First-principles data

At the r2SCAN+rVV10 level, ordered InTe0.5S2.5 in P-3m1 shows a total magnetic moment per atom of 0.0 μ_B/atom.